Computed values

tetragonal Na4MgAu (I422, #97), neutral gold vacancy, 24-atom host supercell by DFT (PBEsol) -> maximum host-atom displacement 0.096 Å
orthorhombic Al2AsP (Pmc21, #26), (010) face, 20.4 Å thick film by DFT (PBEsol) -> ⟨dNN⟩ 2.386 Å, film thickness measured between the outermost atomic centers 18.66 Å, minimum nearest-neighbour distance 2.361 Å
monoclinic TaNbC2 (C2/m, #12), (010) face, 4.7 Å thick film by r2SCAN meta-GGA (remark: doubtful: it includes the strain energy of another functional's geometry) -> surface energy per unit area 3.51 J m-2
monoclinic CoAuSe4 (P21/c, #14) by DFT (PBE) -> lattice constant a 6.516 Å, unit-cell parameter b 6.001 Å, c 6.040 Å, crystallographic density Dx 8.053 g/cm^3, ⟨dNN⟩ 2.451 Å, β angle of the conventional unit cell 93.17 °
monoclinic Sn2Te3Se (Cm, #8) by r2SCAN meta-GGA -> calculated VBM–CBM gap 0.00 eV
VReSeS3, 2D sheet by PET-OMat-S (machine-learned potential) -> mixing enthalpy ΔH_mix with respect to VReS4 and VReSe4 in the same 2D structure 2.223 meV/atom
SnSiGe2 (P1), neutral Sn-on-Ge antisite (site 2 of 4), 32-atom cell, from the pure elements by DFT (PBEsol) (remark: doubtful: it includes the strain energy of another functional's geometry) -> energy of formation 0.19 eV
monoclinic InAsS4 (P2/m, #10), 2D sheet, 1L by PBE+D3(BJ) -> energy of cleavage 0.38 J m-2
hexagonal ZrScAg6 (P-6m2, #187) by MACE-MPA-0 (machine-learned potential) -> Hill shear modulus 31.45 GPa, VRH Young's modulus 84.00 GPa, stiffness matrix element C11 116.1 GPa, stiffness matrix element C12 71.06 GPa, stiffness matrix element C13 57.18 GPa, stiffness matrix element C33 167.5 GPa
alpha-Sn (Fd-3m) by DFT (PBE) -> lattice constant a 6.647 Å, crystallographic density Dx 5.369 g/cm^3, ⟨dNN⟩ 2.878 Å, average distance from Sn to its 4 nearest neighbors 2.878 Å; vs experimental value: a = 6.47 Å (α, gray, diamond cubic, 291 K), density = 5.75 g/cm³ (grey tin, 293 K)
orthorhombic TiCr2Si6 (C222, #21), (001) face, 12.7 Å thick film by DFT-LDA (remark: doubtful) -> density of states within about 0.2 eV of the Fermi energy 0.601 states/eV per atom
cubic Cs2IrCl6 (Fm-3m, #225), (111) face, 11.7 Å thick film by DFT (PBEsol) -> WF 5.59 eV